| compound | symmetry | system | functional | remark | result |
|---|---|---|---|---|---|
| Ru | P63/mmc | Si_Ru + N_i defect complex, periodic simulation cell of 96 sites | RPBE on rescaled r²SCAN geometries | not checked against measurements; the interaction reaches far, so further shells and periodic images may matter | Eb of the most stable configuration found (Eb > 0 for attraction) 0.448 eV |
| Cu | Fm-3m | Zr-S pair (Zr on Cu's site and S on Cu's site), 108-site supercell, 2.56 Å apart, on lattice sites 2.53 Å apart, sharing no host neighbours | RPBE on rescaled r²SCAN geometries | the same calculation in r2SCAN missed its lab check on indium's pairs in Cu and Ag | binding energy Eb (positive values indicate an attractive interaction) 0.470 eV |